diamond cubic Si (Fd-3m), Br on Si's site, charge +2, 1 unpaired electron by PBEsol (remark: from a small supercell, whose images affect the defect strongly) -> d(Br–Si) for the 3 closest Si atoms 2.69 angstrom, Br–Si bond-stretching stiffness for each of the 3 Si atoms closest to Br 0.0 eV/Å², d(Br–Si) for the 4th nearest Si atom 2.73 angstrom, bond-stretching force constant k between Br and its 4th closest Si atom 0.2 eV/Å²